DFT results

Calculations on monoclinic Hf0.5Zr0.5O2 (P21/c) with 3.12% of its metal sites occupied by Ge and 1.56% of its O sites empty, the vacancies being uncompensated (stress-free, one quasi-random Zr16Hf15GeO63 cell) with PBEsol (remark: not checked against measurements) yield a mean static dielectric constant at fixed strain of 19.6, a mean high-frequency relative permittivity of 5.19, a lowest principal static dielectric constant at constant strain of 16.5, an intermediate principal static dielectric constant (strain-clamped) of 20.4 and a largest principal static εr at constant strain of 21.9.

With r2SCAN+rVV10, we obtain for the band of the antisymmetric C-H stretch of CH3 bonded to N (mixed with the antisymmetric C-H stretch of CH3 bonded to Si; the higher in wavenumber of 2 such; 2 modes per cell) at the reacting site after the step O-H* + SiMe3(NMe2) → O-SiMe2(NMe2)* + CH4 on a-SiO2 terminated by OH at an areal density of 4.1 nm⁻² (1.5 nm² cell) (remark: such values missed their lab check in r2SCAN+rVV10; one small patch, and a learned potential made the glass; noisy force constants; the product may have lower forms) an ω_harm (lowest mode of the band) of 3104 cm-1 and a highest harmonic normal-mode frequency within the band of 3133 cm-1.

With PBEsol ΔSCF on r2SCAN+rVV10 geometries, we obtain for an O atom (bonded to H and C, and to Ga of the surface; donating an H bond to O) of intact adsorbed iPrOH on InGaZnO4 (amorphous, 6.9 surface OH per nm²) (coverage 0.86 per nm²) (remark: its lab check passed, but had no case like this; one small patch, and a learned potential made the glass; the surface is metastable, as it has a lower form) an EB(O 1s) (adsorbate-free surface E_vac = 0, calibrated to one experimental line) of 537.79 eV and an O 1s BE shift from the substrate signal of 3.15 eV.

With r2SCAN+rVV10, we obtain for SiMe3(NHSiMe3) adsorbed on bare monoclinic HfO2(-111) (coverage 0.76 per nm², intact) (remark: at best metastable, as a reacted form is lower in r2SCAN+rVV10) a shortest bond from adsorbate N to surface Hf of 2.51 Å, a largest change in Si–N bond distance upon adsorption of 0.069 Å and a largest change in N–H bond distance upon adsorption of 0.021 Å.